Simulation summary

Si(111) with one H on each top Si atom, etch step (*Si)3SiH + HF(g) → (*Si)3SiF + H2(g) (HF replacing H), A = 1.15 nm² per surface cell by rev-vdW-DF2//r²SCAN+rVV10 (remark: not checked against measurements) => adsorption energy of the unreacted molecule (negative = exothermic) -0.13 eV, reaction energy at infinite separation of both reactants and products -0.98 eV, energy of the adsorbed products relative to the separated reactants, before desorption -1.03 eV, desorption energy (E_des) of the gas-phase product 0.05 eV
(101) surface of α-cristobalite SiO₂ with a single-silanol density of 4.9 nm⁻², etch step (*O)2SiF2 + NH3(g) → (*O)SiF2(NH2) + *OH (NH3 breaking the Si-O back bond; once the site has reacted with 1 HF), 1.63 nm² slab model by r²SCAN+rVV10 (remark: not checked against measurements) => adsorption energy of the pre-reaction complex (negative if exothermic) -0.71 eV, product energy relative to the separated reactants 0.22 eV, ΔE_rxn (separated reactants → product, best site found) 0.11 eV